Relaxed structures from a DFT study of O on N's site next to Sc on Al's site in AlN (P63mc)

They can include metastable forms and reference structures, such as a clean host or a free molecule. Learned potentials proposed many of the starting structures, and made any amorphous part.

A periodic cell (Al149N149OSc, charge +1), relaxed in r2SCAN:
300
Lattice="15.5355 0 0 -7.7677 13.4541 0 0 0 14.9367" pbc="T T T"
Al -0.005 1.794 0
Al 9.324 1.794 0
Al 12.427 1.795 0
Al 3.044 1.878 0.009
Al 6.274 1.878 0.009
Al -1.557 4.481 0
Al 1.541 4.503 0.002
Al 4.659 4.514 0.003
Al 7.777 4.503 0.002
Al 10.875 4.481 0
Al -3.108 7.166 0.001
Al 0.002 7.164 0.003
Al 3.105 7.182 0
Al 6.213 7.182 0
Al 9.316 7.164 0.003
Al -4.687 9.823 0.005
Al -1.53 9.823 0.005
Al 1.559 9.862 0
Al 4.659 9.868 0
Al 7.76 9.862 0
Al -6.26 12.54 0.008
Al 0.043 12.54 0.008
Al 3.118 12.557 0.004
Al 6.201 12.557 0.004
N 0.007 1.791 1.897
N 3.122 1.789 1.88
N 6.197 1.789 1.88
N 9.312 1.79 1.897
N 12.427 1.792 1.899
N -1.553 4.481 1.899
N 1.555 4.481 1.9
N 4.659 4.486 1.899
N 7.763 4.481 1.9
N 10.872 4.481 1.899
N -3.108 7.173 1.901
N 0 7.171 1.903
N 3.105 7.175 1.9
N 6.213 7.175 1.9
N 9.319 7.171 1.902
N -4.663 9.862 1.904
N -1.554 9.862 1.904
N 1.551 9.866 1.901
N 4.659 9.867 1.9
N 7.767 9.866 1.901
N -6.217 12.555 1.903
N 0 12.555 1.903
N 3.107 12.558 1.903
N 6.212 12.558 1.903
N -3.108 12.562 1.975
Al 1.552 0.891 2.495
Al 4.659 0.903 2.538
Al 7.766 0.891 2.495
Al 10.873 0.896 2.491
Al 13.981 0.896 2.491
Al -0.002 3.587 2.491
Al 3.108 3.596 2.498
Al 6.21 3.596 2.498
Al 9.32 3.587 2.491
Al 12.427 3.586 2.49
Al -1.555 6.275 2.492
Al 1.554 6.279 2.494
Al 4.659 6.285 2.493
Al 7.765 6.279 2.494
Al 10.873 6.275 2.492
Al -3.108 8.964 2.496
Al 0.003 8.964 2.496
Al 3.107 8.97 2.491
Al 6.212 8.97 2.491
Al 9.316 8.964 2.496
Al -4.674 11.648 2.515
Al -1.543 11.648 2.515
Al 1.558 11.657 2.497
Al 4.659 11.659 2.494
Al 7.76 11.657 2.497
N 1.559 0.898 4.393
N 4.659 0.905 4.417
N 7.759 0.898 4.393
N 10.872 0.898 4.389
N 13.983 0.898 4.389
N 0 3.586 4.389
N 3.106 3.583 4.392
N 6.212 3.583 4.392
N 9.319 3.586 4.389
N 12.427 3.587 4.389
N -1.555 6.277 4.39
N 1.553 6.277 4.391
N 4.659 6.277 4.39
N 7.765 6.277 4.391
N 10.873 6.277 4.39
N -3.108 8.97 4.396
N -0.001 8.968 4.394
N 3.106 8.969 4.39
N 6.213 8.969 4.39
N 9.32 8.968 4.394
N -4.667 11.657 4.408
N -1.55 11.657 4.408
N 1.551 11.661 4.395
N 4.659 11.661 4.392
N 7.767 11.661 4.395
Al -0.002 1.794 4.981
Al 3.103 1.797 5.002
Al 6.215 1.797 5.002
Al 9.32 1.794 4.981
Al 12.427 1.794 4.979
Al -1.556 4.484 4.98
Al 1.55 4.485 4.981
Al 4.659 4.487 4.984
Al 7.768 4.485 4.981
Al 10.874 4.484 4.979
Al -3.108 7.172 4.98
Al -0.002 7.173 4.981
Al 3.106 7.177 4.98
Al 6.213 7.177 4.98
Al 9.32 7.173 4.981
Al -4.664 9.861 4.991
Al -1.553 9.861 4.991
Al 1.553 9.865 4.982
Al 4.659 9.866 4.98
Al 7.765 9.865 4.982
Al -6.218 12.556 4.992
Al -3.108 12.553 4.989
Al 0.001 12.556 4.992
Al 3.107 12.558 4.981
Al 6.212 12.558 4.981
N -0.001 1.794 6.88
N 3.107 1.795 6.899
N 6.212 1.795 6.899
N 9.319 1.794 6.88
N 12.427 1.794 6.878
N -1.555 4.484 6.879
N 1.552 4.485 6.88
N 4.659 4.486 6.882
N 7.766 4.485 6.88
N 10.873 4.484 6.879
N -3.108 7.174 6.879
N -0.002 7.175 6.879
N 3.106 7.177 6.879
N 6.213 7.177 6.879
N 9.321 7.175 6.879
N -4.662 9.868 6.891
N -1.555 9.868 6.891
N 1.553 9.867 6.88
N 4.659 9.867 6.879
N 7.766 9.867 6.88
N -6.214 12.558 6.892
N -3.108 12.56 6.894
N -0.003 12.558 6.892
N 3.106 12.559 6.88
N 6.213 12.559 6.88
Al 1.547 0.898 7.474
Al 4.659 0.895 7.486
Al 7.772 0.898 7.474
Al 10.875 0.898 7.468
Al 13.979 0.898 7.468
Al -0.003 3.589 7.468
Al 3.105 3.595 7.472
Al 6.214 3.595 7.472
Al 9.322 3.589 7.468
Al 12.427 3.588 7.468
Al -1.555 6.278 7.468
Al 1.552 6.281 7.467
Al 4.659 6.283 7.468
Al 7.767 6.281 7.467
Al 10.874 6.278 7.468
Al -3.108 8.965 7.47
Al 0.001 8.968 7.469
Al 3.107 8.971 7.468
Al 6.212 8.971 7.468
Al 9.317 8.968 7.469
Al -4.661 11.66 7.48
Al -1.556 11.66 7.48
Al 1.556 11.659 7.469
Al 4.659 11.66 7.467
Al 7.763 11.659 7.469
N 1.548 0.9 9.374
N 4.659 0.897 9.405
N 7.77 0.9 9.374
N 10.874 0.898 9.368
N 13.98 0.898 9.369
N -0.002 3.589 9.369
N 3.105 3.596 9.372
N 6.214 3.596 9.372
N 9.321 3.589 9.369
N 12.427 3.588 9.368
N -1.555 6.278 9.368
N 1.552 6.282 9.366
N 4.659 6.283 9.368
N 7.766 6.282 9.366
N 10.873 6.278 9.368
N -3.108 8.965 9.368
N 0.001 8.969 9.367
N 3.106 8.971 9.368
N 6.212 8.971 9.368
N 9.317 8.969 9.367
N -4.657 11.664 9.392
N -1.56 11.664 9.392
N 1.555 11.66 9.368
N 4.659 11.661 9.366
N 7.764 11.66 9.368
Al 3.092 1.807 9.945
Al 6.227 1.807 9.945
Al -0.008 1.798 9.957
Al 9.327 1.798 9.957
Al 12.427 1.795 9.956
Al -1.557 4.486 9.956
Al 1.546 4.492 9.953
Al 4.659 4.495 9.954
Al 7.772 4.492 9.953
Al 10.875 4.486 9.956
Al -3.108 7.172 9.957
Al -0.002 7.175 9.955
Al 3.105 7.18 9.955
Al 6.214 7.18 9.955
Al 9.321 7.175 9.955
Al -4.663 9.855 9.951
Al -1.554 9.855 9.951
Al 1.554 9.866 9.956
Al 4.659 9.868 9.956
Al 7.765 9.866 9.956
Al -6.225 12.559 9.952
Al -3.108 12.554 9.983
Al 0.009 12.559 9.952
Al 3.109 12.558 9.955
Al 6.21 12.558 9.955
N -4.662 9.853 11.848
N -1.555 9.853 11.848
N -6.228 12.563 11.849
N 0.012 12.563 11.849
N -0.002 1.796 11.861
N 3.094 1.813 11.859
N 6.225 1.812 11.859
N 9.321 1.796 11.861
N 12.427 1.795 11.858
N -1.556 4.484 11.858
N 1.546 4.492 11.854
N 4.659 4.493 11.856
N 7.772 4.492 11.854
N 10.874 4.484 11.858
N -3.108 7.172 11.859
N -0.003 7.173 11.854
N 3.104 7.179 11.856
N 6.214 7.179 11.856
N 9.321 7.173 11.854
N 1.551 9.867 11.858
N 4.659 9.868 11.857
N 7.767 9.867 11.858
N 3.109 12.56 11.854
N 6.209 12.56 11.854
N -3.108 12.576 11.952
Al 4.659 0.957 12.336
Al 1.543 0.896 12.435
Al 7.776 0.896 12.435
Al 10.877 0.896 12.445
Al 13.977 0.896 12.445
Al -0.005 3.592 12.445
Al 3.099 3.616 12.435
Al 6.22 3.616 12.435
Al 9.323 3.592 12.445
Al 12.427 3.588 12.446
Al -1.555 6.277 12.446
Al 1.55 6.285 12.444
Al 4.659 6.291 12.444
Al 7.768 6.285 12.444
Al 10.873 6.277 12.446
Al -3.108 8.962 12.445
Al 0.004 8.961 12.446
Al 3.107 8.972 12.446
Al 6.211 8.972 12.446
Al 9.315 8.961 12.446
Al -4.706 11.632 12.426
Al -1.511 11.632 12.426
Al 1.565 11.659 12.445
Al 4.659 11.661 12.445
Al 7.754 11.659 12.445
N 1.58 0.89 14.344
N 7.738 0.89 14.344
N 10.87 0.896 14.347
N 13.984 0.896 14.347
O 4.659 1.123 14.264
N 0.004 3.585 14.347
N 3.104 3.619 14.339
N 6.214 3.619 14.338
N 9.315 3.585 14.347
N 12.427 3.585 14.346
N -1.553 6.274 14.348
N 1.555 6.281 14.344
N 4.659 6.29 14.344
N 7.763 6.281 14.344
N 10.872 6.274 14.348
N 0.016 8.946 14.346
N 9.303 8.946 14.346
N -3.108 8.967 14.349
N 3.109 8.971 14.346
N 6.209 8.971 14.346
N -4.779 11.587 14.31
N -1.438 11.587 14.31
N 1.579 11.658 14.345
N 4.659 11.661 14.345
N 7.739 11.658 14.345
Sc -3.108 12.57 14.857

A periodic cell (Al149N149OSc, net moment 1 μB), relaxed in r2SCAN:
300
Lattice="15.5355 0 0 -7.7677 13.4541 0 0 0 14.9367" pbc="T T T"
Al 3.102 1.786 0.002
Al 6.216 1.788 0.004
Al 9.32 1.792 0.002
Al 12.425 1.793 -0.001
Al 4.655 4.446 0.003
Al 7.768 4.483 0
Al 10.872 4.484 0
Al -3.115 7.175 -0.001
Al 9.326 7.174 0.001
Al -4.663 9.867 0.004
Al -1.555 9.867 0.003
Al 1.558 9.867 0.017
Al 7.764 9.871 0.012
Al -6.217 12.555 0.002
Al -3.108 12.555 0.003
Al 0.002 12.553 0.004
Al 3.107 12.56 0.001
Al 6.213 12.56 -0.001
O 2.809 7.212 1.713
N 6.385 7.241 1.833
N -0.001 1.794 1.899
N 3.091 1.765 1.9
N 6.227 1.767 1.902
N 9.322 1.791 1.902
N 12.427 1.795 1.9
N 4.647 4.356 1.866
N -1.556 4.484 1.899
N 1.552 4.482 1.888
N 7.769 4.48 1.902
N 10.876 4.483 1.902
N -3.11 7.178 1.898
N -0.046 7.179 1.888
N 9.36 7.177 1.899
N 1.59 9.838 1.918
N -4.66 9.867 1.902
N -1.548 9.866 1.902
N 4.668 9.92 1.861
N 7.765 9.882 1.91
N 0.01 12.541 1.903
N -6.216 12.553 1.901
N -3.106 12.551 1.902
N 3.104 12.565 1.901
N 6.218 12.571 1.9
Al 1.546 0.884 2.493
Al 4.66 0.891 2.489
Al 7.776 0.882 2.492
Al 10.873 0.899 2.492
Al 13.981 0.902 2.491
Al -0.007 3.58 2.487
Al 3.105 3.553 2.49
Al 6.214 3.562 2.488
Al 9.321 3.583 2.491
Al 12.426 3.585 2.49
Al 1.442 6.249 2.474
Al -1.579 6.276 2.491
Al 7.82 6.278 2.49
Al 10.886 6.276 2.494
Sc 4.654 6.401 2.459
Al 3.189 8.949 2.53
Al -3.107 8.971 2.489
Al 0.008 8.974 2.492
Al 6.188 8.977 2.502
Al 9.315 8.972 2.489
Al 1.566 11.645 2.494
Al -4.662 11.659 2.49
Al -1.551 11.658 2.491
Al 4.662 11.683 2.486
Al 7.766 11.663 2.493
N 1.551 0.896 4.393
N 4.661 0.895 4.391
N 7.771 0.894 4.392
N 10.876 0.898 4.392
N 13.983 0.902 4.391
N 0.006 3.595 4.387
N 3.107 3.582 4.393
N 6.219 3.579 4.394
N 9.323 3.587 4.392
N 12.431 3.589 4.39
N -1.548 6.28 4.391
N 1.576 6.294 4.355
N 7.776 6.28 4.395
N 10.882 6.277 4.394
N -3.106 8.969 4.39
N -0.002 8.971 4.392
N 3.091 8.989 4.431
N 6.219 8.978 4.412
N 9.323 8.97 4.393
N -4.661 11.661 4.391
N -1.553 11.66 4.392
N 1.552 11.665 4.394
N 4.662 11.663 4.39
N 7.768 11.666 4.395
N 4.676 6.265 4.533
Al 0.002 1.797 4.98
Al 3.106 1.789 4.982
Al 6.217 1.789 4.981
Al 9.322 1.793 4.981
Al 12.428 1.795 4.98
Al -1.552 4.485 4.979
Al 1.565 4.489 4.976
Al 4.667 4.464 5.008
Al 7.767 4.485 4.982
Al 10.876 4.484 4.981
Al -3.104 7.177 4.982
Al 0.005 7.182 4.979
Al 3.123 7.195 5.015
Al 6.232 7.186 5.018
Al 9.328 7.177 4.984
Al -4.66 9.867 4.978
Al -1.556 9.867 4.98
Al 1.542 9.879 4.994
Al 4.664 9.871 4.996
Al 7.772 9.872 4.984
Al -6.214 12.557 4.982
Al -3.107 12.556 4.98
Al 0 12.558 4.981
Al 3.107 12.558 4.981
Al 6.215 12.56 4.98
N 0.001 1.797 6.878
N 3.106 1.792 6.882
N 6.216 1.79 6.883
N 9.321 1.794 6.881
N 12.428 1.795 6.879
N -1.553 4.485 6.877
N 1.556 4.492 6.878
N 4.662 4.467 6.907
N 7.767 4.485 6.885
N 10.876 4.485 6.88
N -3.104 7.177 6.881
N 0.004 7.174 6.877
N 3.096 7.182 6.908
N 6.23 7.183 6.912
N 9.326 7.176 6.884
N -4.659 9.867 6.879
N -1.555 9.866 6.88
N 1.546 9.872 6.894
N 4.661 9.869 6.896
N 7.772 9.871 6.886
N -6.213 12.558 6.881
N -3.107 12.556 6.88
N -0.002 12.558 6.882
N 3.106 12.559 6.882
N 6.214 12.56 6.881
Al 1.553 0.896 7.469
Al 4.661 0.896 7.47
Al 7.768 0.896 7.47
Al 10.875 0.898 7.469
Al 13.982 0.9 7.468
Al 0.001 3.59 7.465
Al 3.106 3.583 7.477
Al 6.218 3.581 7.48
Al 9.322 3.587 7.469
Al 12.428 3.588 7.468
Al -1.553 6.278 7.466
Al 1.552 6.28 7.485
Al 4.664 6.276 7.46
Al 7.775 6.278 7.482
Al 10.878 6.278 7.469
Al -3.108 8.971 7.47
Al -0.004 8.971 7.472
Al 3.103 8.977 7.481
Al 6.22 8.976 7.482
Al 9.324 8.971 7.47
Al -4.66 11.66 7.469
Al -1.554 11.66 7.47
Al 1.551 11.665 7.473
Al 4.661 11.665 7.472
Al 7.769 11.663 7.469
N 1.552 0.897 9.368
N 4.66 0.895 9.369
N 7.768 0.896 9.371
N 10.874 0.899 9.368
N 13.981 0.899 9.367
N -0.003 3.587 9.364
N 3.104 3.586 9.376
N 6.215 3.585 9.379
N 9.322 3.586 9.368
N 12.428 3.588 9.367
N -1.556 6.278 9.365
N 1.55 6.278 9.383
N 4.659 6.278 9.372
N 7.77 6.277 9.38
N 10.876 6.278 9.368
N -3.108 8.97 9.369
N -0.004 8.969 9.37
N 3.105 8.971 9.382
N 6.215 8.972 9.381
N 9.323 8.97 9.369
N -4.661 11.66 9.37
N -1.554 11.66 9.371
N 1.552 11.663 9.372
N 4.66 11.665 9.371
N 7.768 11.663 9.368
Al -0.001 1.793 9.955
Al 3.106 1.79 9.958
Al 6.214 1.79 9.961
Al 9.321 1.794 9.959
Al 12.427 1.794 9.957
Al -1.556 4.484 9.954
Al 1.549 4.479 9.956
Al 4.66 4.486 9.96
Al 7.77 4.481 9.96
Al 10.874 4.484 9.957
Al -3.109 7.176 9.956
Al -0.008 7.178 9.957
Al 3.11 7.174 9.963
Al 6.212 7.174 9.96
Al 9.324 7.178 9.958
Al -4.661 9.867 9.96
Al -1.557 9.867 9.96
Al 1.548 9.87 9.956
Al 4.661 9.872 9.956
Al 7.772 9.87 9.958
Al -6.214 12.557 9.958
Al -3.108 12.556 9.96
Al -0.002 12.558 9.961
Al 3.105 12.56 9.958
Al 6.215 12.56 9.956
N -0.002 1.792 11.855
N 3.106 1.789 11.856
N 6.213 1.79 11.859
N 9.319 1.793 11.858
N 12.426 1.793 11.856
N -1.557 4.483 11.854
N 1.546 4.475 11.85
N 4.659 4.488 11.869
N 7.769 4.48 11.855
N 10.873 4.484 11.856
N -3.111 7.177 11.855
N -0.013 7.179 11.853
N 3.104 7.172 11.878
N 6.209 7.172 11.869
N 9.324 7.179 11.855
N -4.662 9.867 11.86
N -1.556 9.867 11.86
N 1.547 9.869 11.855
N 4.659 9.873 11.853
N 7.771 9.869 11.854
N -6.214 12.556 11.857
N -3.108 12.556 11.86
N -0.002 12.556 11.861
N 3.102 12.559 11.856
N 6.216 12.559 11.854
Al 1.551 0.894 12.446
Al 4.659 0.895 12.45
Al 7.767 0.895 12.45
Al 10.873 0.898 12.448
Al 13.98 0.896 12.446
Al -0.008 3.582 12.443
Al 3.101 3.581 12.439
Al 6.218 3.583 12.444
Al 9.321 3.586 12.449
Al 12.424 3.586 12.446
Al -1.564 6.277 12.442
Al 1.531 6.267 12.417
Al 7.776 6.274 12.435
Al 10.873 6.278 12.445
Al -3.11 8.97 12.448
Al -0.003 8.973 12.448
Al 3.105 8.983 12.429
Al 6.216 8.978 12.435
Al -4.662 11.66 12.449
Al -1.555 11.661 12.45
Al 4.66 11.669 12.439
Al 7.767 11.661 12.448
Al 4.663 6.275 12.465
Al 9.32 8.971 12.451
Al 1.552 11.661 12.45
N 1.549 0.894 14.345
N 4.659 0.896 14.349
N 7.769 0.892 14.348
N 10.872 0.898 14.347
N 13.979 0.898 14.345
N -0.011 3.581 14.344
N 3.093 3.579 14.332
N 6.22 3.582 14.339
N 9.321 3.585 14.348
N 12.424 3.586 14.346
N -1.568 6.274 14.34
N 1.513 6.26 14.312
N 7.783 6.269 14.325
N 10.875 6.276 14.343
N -3.108 8.969 14.349
N 3.106 8.978 14.331
N 6.215 8.985 14.324
N -4.662 11.66 14.349
N -1.554 11.659 14.349
N 4.659 11.674 14.332
N 7.766 11.662 14.346
N 4.646 6.287 14.411
N 0.003 8.97 14.351
N 9.318 8.97 14.351
N 1.555 11.656 14.352
Al 3.042 7.184 14.808
Al -0.004 1.788 14.935
Al -1.561 4.482 14.933
Al 1.544 4.471 14.918
Al -0.027 7.175 14.923
Al 6.258 7.197 14.908
Al 4.666 9.884 14.916

A periodic cell (Al149N149OSc, charge -1), relaxed in r2SCAN:
300
Lattice="15.5355 0 0 -7.7677 13.4541 0 0 0 14.9367" pbc="T T T"
Al 0.005 1.797 0.001
Al 9.324 1.789 0.001
Al 12.431 1.792 0.004
Al -1.543 4.487 0.004
Al 1.577 4.517 0.006
Al 10.88 4.484 0.001
Al -3.097 7.174 0
Al 4.644 9.83 0.006
Al -4.658 9.866 0.002
Al -1.545 9.861 0.004
Al 0.006 12.549 0
Al 3.11 12.546 0.004
Al -6.214 12.557 0.002
Al -3.105 12.555 0.002
Al 6.213 12.551 0.001
N 4.654 4.339 1.831
N 6.337 7.254 1.831
N -0.001 1.791 1.902
N 3.092 1.768 1.897
N 6.226 1.769 1.897
N 9.323 1.792 1.901
N 12.428 1.794 1.904
N -1.553 4.485 1.908
N 1.555 4.5 1.923
N 7.767 4.485 1.89
N 10.877 4.484 1.901
N -3.106 7.178 1.9
N -0.01 7.175 1.905
N 9.348 7.177 1.897
N -4.656 9.868 1.901
N -1.549 9.864 1.907
N 1.549 9.875 1.905
N 4.648 9.857 1.923
N 7.782 9.892 1.897
N -6.213 12.556 1.901
N -3.107 12.552 1.901
N -0.002 12.555 1.9
N 3.107 12.556 1.908
N 6.215 12.559 1.902
Sc 4.55 6.342 2.289
Al 1.547 0.889 2.494
Al 4.66 0.894 2.484
Al 7.771 0.891 2.491
Al 10.875 0.898 2.494
Al 13.98 0.897 2.492
Al -0.003 3.581 2.502
Al 3.099 3.556 2.492
Al 6.215 3.568 2.48
Al 9.318 3.589 2.486
Al 12.428 3.587 2.494
Al -1.566 6.28 2.497
Al 7.785 6.287 2.48
Al 10.881 6.278 2.491
Al -3.106 8.97 2.491
Al 0.004 8.967 2.506
Al 6.238 8.992 2.492
Al 9.324 8.971 2.484
Al -4.661 11.66 2.49
Al -1.553 11.659 2.491
Al 1.545 11.67 2.497
Al 4.665 11.666 2.502
Al 7.771 11.67 2.494
Al 1.452 6.257 2.622
Al 3.075 9.068 2.622
O 2.836 7.332 2.907
N 1.548 0.892 4.395
N 4.657 0.895 4.387
N 7.762 0.905 4.391
N 10.87 0.904 4.393
N 13.977 0.9 4.391
N -0.023 3.561 4.399
N 3.093 3.579 4.395
N 6.207 3.585 4.383
N 9.315 3.591 4.387
N 12.42 3.588 4.393
N -1.591 6.279 4.397
N 7.767 6.285 4.383
N 10.864 6.279 4.391
N -3.112 8.971 4.393
N -0.002 8.97 4.41
N 6.214 8.985 4.395
N 9.321 8.973 4.387
N -4.663 11.661 4.391
N -1.558 11.663 4.393
N 1.534 11.692 4.397
N 4.672 11.693 4.399
N 7.769 11.667 4.395
N 1.413 6.197 4.527
N 4.664 6.276 4.484
N 3.107 9.131 4.527
Al 3.05 7.208 4.848
Al -0.009 1.783 4.987
Al 3.105 1.79 4.981
Al 6.207 1.8 4.976
Al 9.316 1.799 4.979
Al 12.425 1.796 4.982
Al 1.525 4.441 5.029
Al -1.561 4.484 4.984
Al 4.651 4.498 4.982
Al 7.755 4.492 4.968
Al 10.867 4.486 4.979
Al -3.128 7.178 4.986
Al -0.055 7.174 5.035
Al 6.197 7.176 4.982
Al 9.312 7.178 4.976
Al -4.664 9.868 4.98
Al -1.56 9.87 4.985
Al 1.527 9.914 5.035
Al 4.684 9.912 5.029
Al 7.769 9.87 4.981
Al -6.214 12.557 4.985
Al -3.111 12.559 4.98
Al -0.012 12.573 4.986
Al 3.103 12.563 4.984
Al 6.219 12.57 4.987
N 3.078 7.192 6.843
N -0.006 1.788 6.887
N 3.103 1.783 6.88
N 6.21 1.793 6.877
N 9.318 1.797 6.88
N 12.426 1.795 6.884
N -1.561 4.485 6.886
N 1.544 4.457 6.917
N 4.653 4.468 6.887
N 7.764 4.486 6.871
N 10.87 4.486 6.88
N -3.12 7.178 6.886
N -0.037 7.19 6.921
N 6.224 7.19 6.887
N 9.32 7.179 6.877
N -4.663 9.869 6.88
N -1.567 9.874 6.884
N 1.522 9.891 6.921
N 4.68 9.888 6.917
N 7.775 9.874 6.88
N -6.215 12.557 6.884
N -3.111 12.558 6.88
N -0.009 12.566 6.886
N 3.103 12.563 6.886
N 6.216 12.565 6.887
Al 1.547 6.284 7.434
Al 4.637 6.292 7.404
Al 3.099 8.972 7.434
Al 1.55 0.896 7.473
Al 4.659 0.896 7.468
Al 7.763 0.903 7.47
Al 10.871 0.901 7.473
Al 13.978 0.899 7.479
Al -0.012 3.58 7.484
Al 3.106 3.577 7.474
Al 6.209 3.59 7.461
Al 9.315 3.591 7.465
Al 12.423 3.589 7.473
Al -1.572 6.276 7.486
Al 7.763 6.281 7.461
Al 10.867 6.279 7.47
Al -3.113 8.971 7.474
Al -0.018 8.98 7.49
Al 6.223 8.975 7.474
Al 9.32 8.971 7.468
Al -4.662 11.661 7.471
Al -1.559 11.664 7.474
Al 1.546 11.677 7.486
Al 4.661 11.674 7.484
Al 7.767 11.663 7.473
N 1.547 6.277 9.349
N 4.661 6.278 9.331
N 3.104 8.976 9.349
N 1.55 0.895 9.372
N 4.66 0.894 9.367
N 7.768 0.898 9.37
N 10.874 0.9 9.373
N 13.98 0.898 9.378
N -0.013 3.582 9.377
N 3.105 3.576 9.366
N 6.221 3.582 9.358
N 9.323 3.586 9.365
N 12.425 3.587 9.373
N -1.565 6.273 9.379
N 7.776 6.275 9.358
N 10.874 6.278 9.37
N -3.11 8.97 9.374
N -0.011 8.975 9.379
N 6.223 8.977 9.366
N 9.324 8.971 9.367
N -4.661 11.66 9.371
N -1.555 11.662 9.374
N 1.552 11.673 9.379
N 4.659 11.674 9.377
N 7.767 11.664 9.372
Al 1.551 4.484 9.936
Al 4.66 4.484 9.923
Al 7.769 4.484 9.947
Al -0.002 7.175 9.944
Al 3.108 7.175 9.92
Al 6.214 7.176 9.923
Al 1.552 9.868 9.944
Al 4.659 9.868 9.936
Al -0.002 1.794 9.968
Al 3.107 1.79 9.958
Al 6.213 1.793 9.954
Al 9.32 1.795 9.959
Al 12.426 1.795 9.965
Al -1.558 4.482 9.969
Al 10.873 4.485 9.959
Al -3.11 7.176 9.965
Al 9.321 7.176 9.954
Al -4.661 9.866 9.962
Al -1.557 9.868 9.968
Al 7.771 9.868 9.958
Al -6.215 12.557 9.961
Al -3.108 12.557 9.962
Al -0.002 12.559 9.965
Al 3.107 12.561 9.969
Al 6.213 12.558 9.968
N 1.553 4.478 11.831
N 4.664 4.464 11.817
N 7.775 4.48 11.843
N -0.003 7.179 11.839
N 3.119 7.168 11.82
N 6.234 7.182 11.817
N 1.549 9.867 11.839
N 4.666 9.87 11.831
N 0 1.794 11.866
N 3.108 1.784 11.853
N 6.217 1.784 11.85
N 9.324 1.791 11.859
N 12.429 1.793 11.865
N -1.552 4.483 11.867
N 10.878 4.483 11.859
N -3.104 7.176 11.863
N 9.331 7.177 11.85
N -4.658 9.866 11.861
N -1.555 9.867 11.865
N 7.777 9.871 11.853
N -6.213 12.556 11.859
N -3.106 12.554 11.861
N 0.001 12.554 11.863
N 3.109 12.556 11.867
N 6.214 12.557 11.866
Al 1.555 0.895 12.449
Al 4.662 0.896 12.447
Al 7.77 0.893 12.448
Al 3.104 3.586 12.421
Al 6.219 3.582 12.427
Al 9.324 3.586 12.447
Al 1.557 6.277 12.408
Al 4.687 6.263 12.385
Al 7.775 6.277 12.427
Al 10.879 6.278 12.448
Al 0.006 8.966 12.442
Al 3.11 8.967 12.408
Al 6.214 8.973 12.421
Al 9.323 8.968 12.447
Al 7.769 11.66 12.449
Al 10.876 0.894 12.454
Al 13.983 0.896 12.455
Al 0.01 3.593 12.454
Al 12.432 3.588 12.454
Al -1.544 6.28 12.45
Al -3.105 8.969 12.453
Al 4.661 11.649 12.454
Al -4.66 11.66 12.45
Al -1.552 11.658 12.453
Al 1.556 11.651 12.45
N 4.757 6.223 14.248
N 1.553 0.892 14.346
N 4.662 0.893 14.347
N 7.776 0.887 14.346
N 3.097 3.576 14.318
N 6.237 3.561 14.32
N 9.33 3.582 14.346
N 1.545 6.274 14.283
N 7.802 6.271 14.32
N 10.888 6.276 14.346
N 0.005 8.966 14.347
N 3.106 8.979 14.283
N 6.219 8.983 14.318
N 9.325 8.97 14.347
N -4.66 11.659 14.349
N 7.771 11.663 14.346
N 10.879 0.891 14.354
N 13.984 0.896 14.353
N 0.014 3.593 14.358
N 12.435 3.587 14.354
N -1.545 6.281 14.351
N -3.103 8.97 14.352
N 4.663 11.645 14.358
N -1.552 11.656 14.352
N 1.556 11.651 14.351
Al 3.105 1.793 14.932
Al 6.222 1.784 14.935
Al 4.669 4.448 14.884
Al 7.77 4.483 14.922
Al 3.171 7.138 14.883
Al 0.028 7.169 14.932
Al 6.25 7.186 14.884
Al 9.333 7.173 14.935
Al 1.573 9.845 14.932
Al 7.767 9.868 14.932
